Crystal & Case & Method & Remark & Ru 3d5/2 core-level binding energy relative to E$_{F}$ (calibrated against one experimental peak) [eV] & ΔBE(Ru 3d5/2) vs. the substrate peak [eV] \\
\hline
pristine Ru(0001) & Ru atom (in C7H9Ru; bonded to 5 C, and to 3 Ru of the surface) of the adsorbed product of the step Ru(EtCp)2 → Ru(EtCp)* + EtCp*, coverage 0.99 per nm² & RPBE ΔSCF on r2SCAN+rVV10 geometries & its lab check passed, but had no case like this; the product may have lower forms; less sure for a transition metal in a compound & 279.75 & -0.24 \\